Cu₅FCl₄ (I4/mmm) by GFN1-xTB (tight binding) => elastic constant C33 137.2 GPa, elastic constant C44 1.85 GPa, Poisson's ratio (Hill average) 0.448
In₄Bi (Cmce) by PBEsol => formation energy 0.05 eV per atom
C₄H₁₆B₅NO₁₁ (P1) by HSE06+D3 => computed smallest direct gap 7.222 eV
InAl₂N₂Sb (P3m1) by HSE06 => density of states within about 0.2 eV of the Fermi level 0.152 states/eV per atom